Simulation summary

Calculations on Y2CBrCl in Cm (Cm order) with vdW-DF2 (remark: doubtful) yield a m_h* (harmonic average over directions) of 0.916 m_0. With HSE12s, we obtain for Ta5In3 in Cmmm (on the lattice of Zr5In3) a calculated bandgap of 0.00 eV.